| Compound | Space group | experiment | Theory | Remark | Result |
|---|---|---|---|---|---|
| Pd₆Cu₅As (palladium copper arsenide) | No. 71 | - | r2SCAN | - | interband ε2 averaged over 800–2500 nm 41 |
| Ag₂HfAs₂O₆ | No. 12 | - | r2SCAN | - | electric field gradient Vzz at Ag 14.3 ×10²¹ V/m²; EFG asymmetry parameter η at the Ag site 0.95; electric field gradient Vzz at Hf -17.5 ×10²¹ V/m²; EFG asymmetry parameter η at the Hf site 0.27; abs(CQ) for Hf 1425 MHz; max. NQR freq. (Hf) 303 MHz |
| Cr₂Ni₅Ir₂ intermetallic | No. 2 | - | r2SCAN | - | ωp 2.64 eV; Fermi velocity vF (rms) 1.82 ×10⁵ m/s; product of electrical resistivity ρ and carrier mean free path λ 14.1 ×10⁻¹⁶ Ω m²; minimum plasma frequency 2.38 eV; ħω_p (max) 2.87 eV; ρλ product along the best axis 12.5 ×10⁻¹⁶ Ω m² |
| Y₄ZnGa₃ intermetallic | No. 123 | - | r2SCAN | - | abs. cross section per particle volume (small sphere in water, 400–700 nm) 12 μm²/μm³; abs. cross section per particle volume (small sphere in water, 700–1350 nm) 3.0 μm²/μm³ |
| Sc₃Rh₅Pd₂P₂ (scandium rhodium palladium phosphide) | No. 139 | - | r2SCAN | - | ρ × λ (worst axis) 25.5 ×10⁻¹⁶ Ω m² |
| Sr₃Zn₂In intermetallic | No. 65 | - | r2SCAN | - | Im ε_inter at ħω = 3 eV 4.4; Im ε_inter at ħω = 5 eV 4.7 |
| triiron aluminide (Fe₃Al) | No. 194 | - | r2SCAN | - | ωp 4.71 eV; Fermi velocity vF (rms) 4.91 ×10⁵ m/s; product of electrical resistivity ρ and carrier mean free path λ 13.9 ×10⁻¹⁶ Ω m²; minimum plasma frequency 3.86 eV; ħω_p (max) 6.07 eV; ρλ product along the best axis 9.55 ×10⁻¹⁶ Ω m² |
| AgSbSeS | No. 123 | - | r2SCAN | - | width of the hyperbolic frequency range 0.00 eV; interband ε2 averaged over 800–2500 nm 49 |
| Rh₂MnGe (rhodium manganese germanide) | No. 123 | - | r2SCAN | - | DOS(EF) 0.36 per eV per atom |
| MgTi₂O₂(PO₄)₂ | No. 43 | - | r2SCAN shifted to the HSE06 gap | - | n (E ∥ a, λ = 589 nm) 1.96; refractive index nb at 589 nm 1.82; refractive index nc at 589 nm 1.94 |
| Ru₃Pt₅ intermetallic | No. 123 | - | r2SCAN | - | Ru 4d PDOS at EF (states/eV/Ru atom) 1.65; Pt 5d PDOS at EF (states/eV/Pt atom) 0.84 |
| NdNiIn₄ intermetallic | No. 63 | - | r2SCAN | - | spectral reflectance R(λ) at 450 nm 60 %; spectral reflectance R(λ) at 550 nm 61 %; spectral reflectance R(λ) at 633 nm 59 %; spectral reflectance R(λ) at 650 nm 59 % |
| In₂GaI₅ (indium gallium iodide) | No. 8 | - | r2SCAN+rVV10 | - | E_hull 85 meV/atom; E_coh 2.42 eV/atom; theoretical density 4.36 g/cm³; spin-orbit-corrected formation energy per atom -0.459 eV/atom |
| C₁₃H₁₀Cl₂N₂PtS | No. 2 | - | r2SCAN+rVV10 | - | average volume per atom 11.3 Å^3/atom |
| TiCoCuZn intermetallic | No. 216 | - | r2SCAN | - | average volume per atom 12.9 Å^3/atom |
| Mn₄Cu₂Ga₃ intermetallic | No. 187 | - | r2SCAN | - | average volume per atom 14.0 Å^3/atom |
| potassium pentachlorooxorhenate(V) (K₂ReOCl₅) | No. 62 | - | r2SCAN+rVV10 shifted to the HSE06 gap | - | computed onset–gap separation (E_onset − E_gap) 0.03 eV; optical absorption edge at 10 μm⁻¹ (direct transitions only) 4.37 eV; optical absorption coefficient for vertical transitions at a wavelength of 589 nm 0.00 per μm; ideal solar cell efficiency for a 0.5 μm thick absorber with direct absorption only 11.0 % |
| Sm₃Mn₄Sn₄ intermetallic | No. 71 | - | r2SCAN | - | Sn 5p orbital occupancy per atom 3.3; DOS-weighted average of E − EF over occupied Sn 5p states -2.65 eV |
| lead hexaaluminate (PbAl₁₂O₁₉) | No. 194 | - | r2SCAN shifted to the HSE06 gap | - | long-wavelength limit of the optical refractive index n∞ 1.81; high-frequency dielectric constant 3.29; refractive index at 589 nm 1.84; long-wavelength birefringence 0.022; optical birefringence at 589 nm 0.025; Abbe value 50 |
| VIrGa intermetallic | No. 189 | - | r2SCAN | - | V 3d orbital occupancy per atom 3.8; DOS-weighted average of E − EF over occupied V 3d states -2.02 eV; Ir 5d orbital occupancy per atom 7.9; DOS-weighted average of E − EF over occupied Ir 5d states -3.56 eV; Ga 4s orbital occupancy per atom 1.1; DOS-weighted average of E − EF over occupied Ga 4s states -7.73 eV |
| CsLuFeS₃ (cesium lutetium iron sulfide) | No. 63 | - | r2SCAN+rVV10 shifted to the HSE06 gap | - | n (E ∥ a, λ = 589 nm) 3.62; refractive index nb at 589 nm 2.11; refractive index nc at 589 nm 3.02 |
| Ca₃SbBO₃ | No. 194 | - | r2SCAN | - | in-plane (ab) hole effective mass 1.4 m_e; hole effective mass along the c axis 2.4 m_e |
| V₆RhAu intermetallic | No. 200 | - | r2SCAN | - | Im ε_inter at ħω = 0.5 eV 121; Im ε_inter at ħω = 0.75 eV 73; Im ε_inter at ħω = 1 eV 60; Im ε_inter at ħω = 1.25 eV 55; Im ε_inter at ħω = 1.5 eV 50; Im ε_inter at ħω = 2 eV 36 |
| Hf₃Pd₄Si₄ (hafnium palladium silicide) | No. 71 | - | r2SCAN | - | shear modulus of elasticity 92.9 GPa; elastic modulus (E) 238 GPa; Poisson coefficient 0.28; theoretical density 10.2 g/cm³; incompressibility K 181 GPa; universal anisotropy index (5G_V/GR + KV/KR − 6) 0.09 |
| Sr2CaRhO6 | Fm-3m | - | r2SCAN | - | spacing between the uppermost valence band and the next one of like spin 0.13 eV |
| Rb2TcF6 | P-3m1 | - | r2SCAN | - | elastic stiffness constant C11 55.1 GPa; elastic stiffness constant C12 21.2 GPa; elastic stiffness constant C13 18.8 GPa; elastic stiffness constant C33 42.2 GPa; elastic stiffness constant C44 15.0 GPa; elastic stiffness constant C14 -2.8 GPa |
| Mn₂FeAlC (manganese iron aluminum carbide) | No. 123 | - | r2SCAN | - | largest magnetic moment from the spin density integrated over an atomic sphere 2.82 Bohr magnetons |
| quicksilver (Hg) | No. 191 | - | r2SCAN | - | abs. cross section per particle volume (small sphere in water, 400–700 nm) 9.3 μm²/μm³; abs. cross section per particle volume (small sphere in water, 700–1350 nm) 4.9 μm²/μm³ |
| Ca₂Ni₉Ga intermetallic | No. 65 | - | r2SCAN | - | ωp 3.43 eV; Fermi velocity vF (rms) 2.94 ×10⁵ m/s; product of electrical resistivity ρ and carrier mean free path λ 14.2 ×10⁻¹⁶ Ω m²; minimum plasma frequency 3.23 eV; ħω_p (max) 3.66 eV; ρλ product along the best axis 12.3 ×10⁻¹⁶ Ω m² |
| Pd2CuZn | Fm-3m | - | r2SCAN | - | Pd–Cu nearest-neighbor distance 2.60 Å; Pd–Zn nearest-neighbor distance 2.60 Å |
| Hg2InCl | Cmcm | - | r2SCAN+rVV10 | - | DOS-weighted average of E − EF over occupied Cl 3p states -4.45 eV |
| KOs2O6 | P-1 | KOs2O6 (β-pyrochlore, Fd-3m): Debye temperature = 280 K | r2SCAN | metallic, and in good metals electrons carry most of the heat | ratio of bulk to shear moduli (K/G) 1.72; longitudinal sound velocity 4.87 km/s; transverse sound velocity 2.79 km/s; Debye sound velocity vD 3.09 km/s; Debye temperature (ΘD) 398 K; lower limit of lattice thermal conductivity 1.1 W/mK |